ωB97X-D3(BJ) run on gaseous TeHMe⁻, doublet, in loosely held pieces, anion of: hydrido(methyl)tellurium (remark: the ion is at best metastable) finished: Hirshfeld charge q(Te) = -0.83 e, Hirshfeld atomic spin population of tellurium = 0.00
ωB97X-D3(BJ) run on gaseous TeCl(NH2)⁻, doublet, anion of: amidochlorotellurium finished: Hirshfeld charge q(Te) = -0.14 e, Hirshfeld charge q(Cl) = -0.63 e, net Hirshfeld charge on the amido (NH2) group = -0.23 e, Hirshfeld atomic spin population of tellurium = 0.75, Hirshfeld atomic spin population of chlorine = 0.08, sum of Hirshfeld atomic spin populations over the amido ligand = 0.17
ωB97X-D3(BJ) run on gaseous Te(NCO)2⁻, doublet, anion of: bis(isocyanato)tellurium finished: Hirshfeld charge q(Te) = 0.12 e, Hirshfeld charge on each isocyanato ligand = -0.56 e, Hirshfeld atomic spin population of tellurium = 0.85, Hirshfeld spin population on each isocyanato ligand = 0.07
ωB97X-D3(BJ) run on gaseous TeH(vinyl)⁻, doublet, anion of: hydrido(vinyl)tellurium (remark: the ion is at best metastable) finished: Hirshfeld charge q(Te) = -0.46 e, Hirshfeld charge on the terminal H atom bonded to the central Te = -0.17 e, vinyl ligand charge (Hirshfeld) = -0.38 e, Hirshfeld atomic spin population of tellurium = 0.43, Hirshfeld spin population of the monatomic H ligand on the central Te = 0.27, Hirshfeld spin on the vinyl (C2H3) fragment = 0.31
ωB97X-D3(BJ) run on gaseous TeCl(OMe), name: chloro(methoxo)tellurium finished: Hirshfeld charge q(Te) = 0.30 e, Hirshfeld charge q(Cl) = -0.16 e, net Hirshfeld charge on the methoxide ligand = -0.15 e
ωB97X-D3(BJ) run on gaseous Te(CF3)⁺, triplet, cation of: (trifluoromethyl)tellurium finished: Hirshfeld charge q(Te) = 0.83 e, Hirshfeld charge on the CF₃ group = 0.17 e, Hirshfeld atomic spin population of tellurium = 1.95, Hirshfeld spin population of the trifluoromethyl group = 0.05
ωB97X-D3(BJ) run on gaseous TeF, name: tellurium monofluoride finished: Hirshfeld charge q(Te) = 0.22 e, Hirshfeld charge q(F) = -0.22 e, Hirshfeld atomic spin population of tellurium = 0.93, Hirshfeld atomic spin population of fluorine = 0.07
ωB97X-D3(BJ) run on gaseous Te(iPr)Cl⁺, doublet, cation of: chloro(isopropyl)tellurium finished: Hirshfeld charge q(Te) = 0.72 e, Hirshfeld partial charge of the i-Pr group = 0.22 e, Hirshfeld charge q(Cl) = 0.07 e, Hirshfeld atomic spin population of tellurium = 0.81, Hirshfeld spin population on the isopropyl ligand = 0.06, Hirshfeld atomic spin population of chlorine = 0.13
ωB97X-D3(BJ) run on gaseous TeHBr, name: bromohydridotellurium finished: Hirshfeld charge q(Te) = 0.11 e, Hirshfeld charge q(H) = 0.01 e, Hirshfeld charge q(Br) = -0.12 e